Simulation summary

RPBE gives a (001) slab of Al1 Nd2 Rh2 (Immm) (remark: on (001), next to Al, Nd and Rh) a RPBE energy barrier for dissociative chemisorption of N₂(g) of 2.27 eV and an E_ads(dissociated N₂, adjacent fragments, RPBE) of -0.39 eV. RPBE predicts that the (0001) surface of Tc3Co (P63/mmc) (remark: on (0001), next to Co and Tc) has a RPBE energy barrier for dissociative chemisorption of N₂(g) of 0.55 eV, an activation barrier Ea for N₂(ads) dissociation calculated with the RPBE functional of 1.00 eV, a N₂ dissociation TS energy (RPBE) of 0.55 eV and an E_ads(dissociated N₂, adjacent fragments, RPBE) of -0.10 eV. RPBE gives a (111) slab of Ge6 Ru7 U4 (Im3̄m) (remark: on the Ru side of (111), next to Ru and U) a RPBE energy barrier for dissociative chemisorption of N₂(g) of 0.96 eV, a N₂ dissociation TS energy (RPBE) of 0.96 eV and an E_ads(dissociated N₂, adjacent fragments, RPBE) of -1.46 eV. RPBE predicts that a (001) slab of Rh3 Sc4 Sn1 (P4/mmm) (remark: on the Sc side of (001), with the saddle 1.31 eV below the gas) has a RPBE energy barrier for dissociative chemisorption of N₂(g) of 0.00 eV.